First-principles data

the gas-phase dissociative electron attachment e⁻ + HNsBu2 → CH3CH2CHNHCH(CH3)CH2CH3 + CH3⁻, parent molecule: di-sec-butylamine by ωB97M-V//ωB97X-D3(BJ) (remark: not checked against measurements) → thermochemical threshold energy at 0 K 3.37 eV
the gas-phase ion-pair formation e⁻ + RhH(CO)3 → RhH(CO)2⁻ + CO⁺ + e⁻ by r2SCAN-D4//ωB97X-D3(BJ) (remark: not checked against measurements) → thermochemical threshold energy at 0 K 14.06 eV
gas-phase ion-pair formation e⁻ + Cu(CNMe) → Cu⁺ + CNMe⁻ (as loosely held pieces) + e⁻, CNMe: methyl isocyanide by ωB97M-V//ωB97X-D3(BJ) (remark: not checked against measurements) → thermochemical threshold energy at 0 K 8.59 eV
the gas-phase dissociative ionization e⁻ + InH2F → InH2 + F⁺ + 2 e⁻ by ωB97M-V//ωB97X-D3(BJ) (remark: not checked against measurements) → thermochemical threshold energy at 0 K 22.52 eV
RhF(CO)2⁻ + CO channel of dissociative attachment to RhF(CO)3 in the gas phase by B2GP-PLYP-D3(BJ)//ωB97X-D3(BJ) (remark: not checked against measurements) → thermochemical threshold energy at 0 K -0.93 eV
gas-phase dissociative electron attachment e⁻ + SiH2(OEt)2 → SiH(OEt)2⁻ + H by ωB97M-V//ωB97X-D3(BJ) (remark: not checked against measurements) → thermochemical threshold energy at 0 K 2.66 eV
gas-phase dissociative ionization e⁻ + TeHMe → TeH + CH3⁺ + 2 e⁻ by CCSD(T)//ωB97X-D3(BJ) (remark: not checked against measurements) → thermochemical threshold energy at 0 K 11.98 eV
the gas-phase dissociative electron attachment e⁻ + LaCl2(SH) → LaCl(SH) + Cl⁻ by ωB97M-V//ωB97X-D3(BJ) (remark: not checked against measurements) → thermochemical threshold energy at 0 K 1.85 eV